First-principles data

crystal  symmetry  system  theory  result  experimental value
RbCaSb  P4/nmm  -  r2SCAN  ρ 3.33 g/cc; decomposition energy (negative if stable) -97 meV atom⁻¹; atomisation energy per atom 2.79 eV per atom  -
KMgAsO4  Pc  -  r2SCAN  ρ 3.00 g/cc; decomposition energy (negative if stable) 37 meV atom⁻¹; atomisation energy per atom 4.52 eV per atom  -
Cu8In7Mg16Se32W  P1  -  r2SCAN+rVV10  ρ 4.58 g/cc; decomposition energy (negative if stable) 98 meV atom⁻¹; atomisation energy per atom 3.64 eV per atom; D(E_F) 0.03 per eV per atom  -
AgPd2Se4  P2/m  -  r2SCAN+rVV10  ρ 6.92 g/cc; decomposition energy (negative if stable) 25 meV atom⁻¹; atomisation energy per atom 3.52 eV per atom; D(E_F) 0.09 per eV per atom  -
SrHfO3  Pnma  no spin  r2SCAN  ρ 7.64 g/cc; atomisation energy per atom 6.99 eV per atom  SrHfO3 (orthorhombic perovskite, Pnma): density = 7.6 g/cm³
Br2Gd2S  R-3m  -  r2SCAN+rVV10  ρ 6.30 g/cc; decomposition energy (negative if stable) -20 meV atom⁻¹; atomisation energy per atom 5.05 eV per atom; D(E_F) 0.21 per eV per atom  -
CdMg2Te3  Cc  -  r2SCAN  ρ 4.40 g/cc; decomposition energy (negative if stable) 2 meV atom⁻¹; atomisation energy per atom 2.78 eV per atom  -
Mg32Pt16Sn15W  Fmm2  -  r2SCAN  ρ 7.82 g/cc  -
NiRuS4  P2_1/c  -  r2SCAN  ρ 5.27 g/cc; decomposition energy (negative if stable) 14 meV atom⁻¹; atomisation energy per atom 4.35 eV per atom  -
LuTb  P-6m2  -  r2SCAN  ρ 8.85 g/cc; decomposition energy (negative if stable) 15 meV atom⁻¹; D(E_F) 0.86 per eV per atom  -
CdMgO4Zn2  I-42m  -  r2SCAN  ρ 5.39 g/cc; decomposition energy (negative if stable) 72 meV atom⁻¹; atomisation energy per atom 3.94 eV per atom  -
sodium yttrium pyrophosphate  P2_1  -  r2SCAN  ρ 3.10 g/cc; decomposition energy (negative if stable) 21 meV atom⁻¹; atomisation energy per atom 5.77 eV per atom  -